First-principles data

formula, symmetry, theory, hole polaron mass [m_e]
tetragonal La8O8Te3Se, "P4/mmm, No. 123", DFT-r2SCAN, 2.1